First-principles data

Formula & System & Theory & Remark & σ$_{peak}$ (O K-edge absorption, 1st of 3 peaks) [Mb] & Oxygen K-edge photoabsorption cross section at peak 2 of 3 [Mb] & O K-edge XAS peak height (absolute cross section, 3rd of 3 peaks) [Mb] \\
\hline
amorphous InGaZnO4 & O atom (neighbours Ga at 1.87 Å (which has 4 O), In at 2.07 Å (5 O), In at 2.13 Å (4 O); 3.26 Å from the defect) at an O vacancy (charge 0; the missing O was bonded to 2 In and 1 Ga; nearest metals In at 1.9 Å, In at 1.9 Å, Ga at 3.0 Å, In at 3.1 Å and Ga at 3.5 Å), 1 eV broadening, energy scale calibrated to ZnO's measured peak & LAK with a full core hole on r2SCAN geometries & not checked against measurements; a learned potential made the glass & 0.82 & 0.62 & 0.54 \\